Simulation summary

We ran DFT-r2SCAN on the (110) face of monoclinic barium magnesium disilicate (top layer O, then O and Si) and found that its filled surface states above valence top is 0.53 eV, its empty surface states below conduction bottom is 0.31 eV and its tensile surface stress averaged over directions is 0.6 N/m. We ran DFT-r2SCAN on the (102) face of Te$_2$O$_5$ (ditellurium pentoxide) (space group #4) (top layer O (out of TeO), then Te (out of TeO), O (out of 3 O), O (out of TeO), Te (out of TeO), 2 O (out of 3 O), O (out of TeO), Te (out of TeO) and 3 O) and found that its filled surface states above valence top is 0.30 eV and its tensile surface stress averaged over directions is 0.0 N/m. We ran DFT-r2SCAN on the (11-20) surface of ZnP2N4 (space group R-3) (ending in ZnP2 over 6 N) and found that its filled surface states above valence top is 0.92 eV, its empty surface states below conduction bottom is 1.82 eV and its tensile surface stress averaged over directions is 0.3 N/m. We ran DFT-r2SCAN on the (100) face of tetragonal strontium hafnate (space group #140) (top layer O, then SrHfO) and found that its filled surface states above valence top is 0.27 eV and its tensile surface stress averaged over directions is 0.5 N/m.